First-principles data

formula; space group; functional; result
BaMgAu2In; I-4m2; r2SCAN; "number of electrons in occupied 5p states per Ba atom 6.0; DOS-weighted average of E − E_F over occupied Ba 5p states -13.83 eV; number of electrons in occupied 5d states per Au atom 9.7; DOS-weighted average of E − E_F over occupied Au 5d states -4.80 eV; number of electrons in occupied 5s states per In atom 1.6; DOS-weighted average of E − E_F over occupied In 5s states -5.48 eV"
BaRuGe3; I4mm; r2SCAN; "number of electrons in occupied 5p states per Ba atom 5.9; DOS-weighted average of E − E_F over occupied Ba 5p states -12.92 eV; number of electrons in occupied 4d states per Ru atom 7.5; DOS-weighted average of E − E_F over occupied Ru 4d states -2.02 eV; number of electrons in occupied 4s states per Ge atom 1.5; DOS-weighted average of E − E_F over occupied Ge 4s states -8.08 eV"
Ce2AgO2S2; P-3m1; r2SCAN; "number of electrons in occupied 2p states per O atom 4.7; DOS-weighted average of E − E_F over occupied O 2p states -4.20 eV; number of electrons in occupied 3p states per S atom 4.7; DOS-weighted average of E − E_F over occupied S 3p states -2.61 eV"
CsCoNpS3; Cmcm; r²SCAN+rVV10; "number of electrons in occupied 5p states per Cs atom 6.0; Cs 5p-band center vs. VBM (occupied states) -8.94 eV; number of electrons in occupied 3d states per Co atom 7.6; Co 3d-band center vs. VBM (occupied states) -2.23 eV; number of electrons in occupied 6d states per Np atom 2.4; number of electrons in occupied 5f states per Np atom 4.0"
B2TeO6; P21/c; r2SCAN; "number of electrons in occupied 2p states per O atom 4.9; O 2p-band center vs. VBM (occupied states) -2.62 eV"
C8H20N6O4S2; P-1; r²SCAN+rVV10; "number of electrons in occupied 2p states per N atom 3.9; N 2p-band center vs. VBM (occupied states) -6.27 eV; number of electrons in occupied 3p states per S atom 4.4; S 3p-band center vs. VBM (occupied states) -1.57 eV"
FeCu4; R-3m; r2SCAN; "number of electrons in occupied 3d states per Fe atom 6.7; DOS-weighted average of E − E_F over occupied Fe 3d states -2.82 eV; number of electrons in occupied 3d states per Cu atom 9.8; DOS-weighted average of E − E_F over occupied Cu 3d states -3.05 eV"
Sr2MnHfO6; P4/mmm; r²SCAN+U; "number of electrons in occupied 3d states per Mn atom 4.8; Mn 3d-band center vs. VBM (occupied states) -4.23 eV; number of electrons in occupied 5d states per Hf atom 1.8; Hf 5d-band center vs. VBM (occupied states) -3.27 eV; number of electrons in occupied 2p states per O atom 5.1; O 2p-band center vs. VBM (occupied states) -2.17 eV"
Sc2Pd5In; Pbam; r2SCAN; "number of electrons in occupied 5p states per In atom 2.5; DOS-weighted average of E − E_F over occupied In 5p states -3.51 eV"
C10H11F3O2S; P2_1; r²SCAN+rVV10; "number of electrons in occupied 2p states per C atom 2.7; C 2p-band center vs. VBM (occupied states) -4.96 eV; number of electrons in occupied 1s states per H atom 0.7; H 1s-band center vs. VBM (occupied states) -5.50 eV; number of electrons in occupied 2p states per O atom 4.8; O 2p-band center vs. VBM (occupied states) -3.45 eV"
VC10O6N3H8; C2; r²SCAN+rVV10; "number of electrons in occupied 3d states per V atom 3.0; V 3d-band center vs. VBM (occupied states) -2.63 eV; number of electrons in occupied 2p states per C atom 2.6; C 2p-band center vs. VBM (occupied states) -4.99 eV; number of electrons in occupied 2p states per O atom 4.7; O 2p-band center vs. VBM (occupied states) -2.36 eV"
Ti4ZnC2Bi; P-6m2; r2SCAN; "number of electrons in occupied 6s states per Bi atom 1.7; DOS-weighted average of E − E_F over occupied Bi 6s states -12.03 eV; number of electrons in occupied 6p states per Bi atom 3.5"
ordered Ta1.5Nb1.5Rh; Pmm2; r2SCAN; "number of electrons in occupied 5d states per Ta atom 3.9; DOS-weighted average of E − E_F over occupied Ta 5d states -2.37 eV; number of electrons in occupied 4d states per Nb atom 4.2; DOS-weighted average of E − E_F over occupied Nb 4d states -2.36 eV; number of electrons in occupied 4d states per Rh atom 8.1; DOS-weighted average of E − E_F over occupied Rh 4d states -3.33 eV"
SrIr2SnSb; P4/nmm; r2SCAN; "number of electrons in occupied 5d states per Ir atom 8.3; DOS-weighted average of E − E_F over occupied Ir 5d states -2.76 eV; number of electrons in occupied 5s states per Sn atom 1.4; DOS-weighted average of E − E_F over occupied Sn 5s states -7.97 eV; number of electrons in occupied 5p states per Sn atom 2.8; DOS-weighted average of E − E_F over occupied Sn 5p states -3.58 eV"
Sr2InSn6; Immm; r2SCAN; "number of electrons in occupied 5p states per Sn atom 2.8; DOS-weighted average of E − E_F over occupied Sn 5p states -2.58 eV"
LaY2Ge4; Immm; r2SCAN; "number of electrons in occupied 5d states per La atom 2.2; DOS-weighted average of E − E_F over occupied La 5d states -2.41 eV; number of electrons in occupied 4f states per La atom 0.2; DOS-weighted average of E − E_F over occupied La 4f states -1.51 eV; number of electrons in occupied 4d states per Y atom 2.1; DOS-weighted average of E − E_F over occupied Y 4d states -2.22 eV"
RbFeH4; C2/m; r2SCAN; "number of electrons in occupied 4p states per Rb atom 6.0; Rb 4p-band center vs. VBM (occupied states) -12.34 eV; number of electrons in occupied 3d states per Fe atom 7.0; Fe 3d-band center vs. VBM (occupied states) -2.25 eV; number of electrons in occupied 1s states per H atom 1.2; H 1s-band center vs. VBM (occupied states) -4.94 eV"
La4Ag2N; I4/mmm; r2SCAN; "number of electrons in occupied 5d states per La atom 2.0; DOS-weighted average of E − E_F over occupied La 5d states -1.47 eV; number of electrons in occupied 4f states per La atom 0.2; DOS-weighted average of E − E_F over occupied La 4f states -1.87 eV; number of electrons in occupied 4d states per Ag atom 9.7; DOS-weighted average of E − E_F over occupied Ag 4d states -5.03 eV"
Zr5FeSb3; P6_3/mcm; r2SCAN; "number of electrons in occupied 5p states per Sb atom 3.6; DOS-weighted average of E − E_F over occupied Sb 5p states -3.73 eV"
Ba7Ca2Mn3Cr2O20; C2/m; r²SCAN+U; "number of electrons in occupied 5p states per Ba atom 5.9; Ba 5p-band center vs. VBM (occupied states) -11.48 eV; number of electrons in occupied 3d states per Mn atom 4.8; Mn 3d-band center vs. VBM (occupied states) -3.84 eV; number of electrons in occupied 3d states per Cr atom 4.0; Cr 3d-band center vs. VBM (occupied states) -4.99 eV"
Ga; C2/m; r2SCAN; "number of electrons in occupied 4s states per Ga atom 1.1; DOS-weighted average of E − E_F over occupied Ga 4s states -5.67 eV; number of electrons in occupied 4p states per Ga atom 1.8; DOS-weighted average of E − E_F over occupied Ga 4p states -4.15 eV"
Pm2O3; P-3m1; r2SCAN; "number of electrons in occupied 5d states per Pm atom 1.3; Pm 5d-band center vs. VBM (occupied states) -2.11 eV; number of electrons in occupied 2p states per O atom 4.9; O 2p-band center vs. VBM (occupied states) -1.45 eV"
Ce3CmV4O16; C222; r²SCAN+U; "number of electrons in occupied 5d states per Ce atom 1.1; Ce 5d-band center vs. VBM (occupied states) -5.42 eV; number of electrons in occupied 4f states per Ce atom 1.2; Ce 4f-band center vs. VBM (occupied states) -0.44 eV; Cm 6d PDOS per atom integrated over occupied states 1.1; ε_6d − E_VBM (Cm, occupied states) -5.44 eV"
Y2Ga2Al; Immm; r2SCAN; "number of electrons in occupied 3p states per Al atom 2.2; DOS-weighted average of E − E_F over occupied Al 3p states -2.87 eV"